A surface Ti atom (bonded to 6 Si, and to O of the adsorbate; level with the adsorbate-free surface's top heavy atom) beside adsorbed atomic O on clean C54 TiSi2(001) surface (surface coverage 0.64 nm⁻²) was studied in RPBE ΔSCF on r2SCAN+rVV10 geometries (remark: its lab check passed, but had no case like this; the thin slab distorts; the surface is metastable, as it has a lower form; its calibration, in a metal, may not carry over), where its Ti 2p3/2 core-electron binding energy (CEBE) from E_F on a scale anchored to one measured line equals 454.11 eV.
The reaction N-H* + SiH3(NiPr2) → N-SiH3* + HNiPr2 (first ligand exchange) on AlN(10-10) surface with every top-layer Al capped by one NH2 and every top-layer N capped by one H (cell cross-section 0.93 nm² parallel to the surface) was studied in r2SCAN+rVV10, where its difference in zero-point energy between the transition state and the adsorbed state equals -0.05 eV, its ZPE correction to the transition state energy, referenced to the separated reactants equals -0.04 eV, its zero-point vibrational contribution to ΔE_ads in the pre-reaction state equals 0.01 eV and its zero-point vibrational contribution to the energy of reaction, from isolated reactants to isolated products equals 0.02 eV.